## monoclinic HoSr2SbO6 (#14)
r2SCAN meta-GGA results
maximum phonon wavenumber: 751 cm^-1
average phonon frequency: 309 cm^-1
Debye temperature from the mean lattice vibrational frequency: 593 K
largest gap in the vibrational density of states (VDOS): 83 cm^-1
ZPE: 57.5 meV atom⁻¹
c_V(298 K): 0.361 kJ/(kg K)